Within r2SCAN on r2SCAN+rVV10 geometries, a surface Ru atom (bonded to H and 9 Ru; level with the adsorbate-free surface's top heavy atom; one of 6 alike) beside reacted GeH4 (split into GeH (on Ru) and 3 × H (on Ru)) on bare Ru(0001) (coverage 0.99 per nm²) (remark: other products may be lower) is found to have a ground-state partial charge on Ru from Bader analysis of 0.02 e and a Bader atomic charge q(Ru) in the core-hole final state, hole charge counted of -0.26 e.